Simulation summary

Compound	Space group	System	Theory	Calculated band gap Eg [eV]
InSbO₃	R3m, rhombohedral	at 6 GPa	DFT (LDA)	2.97
Ti₂TaSiC₄	P3m1, trigonal	-2.4% uniaxial strain along [0001], other dimensions held	HSEsol	0.00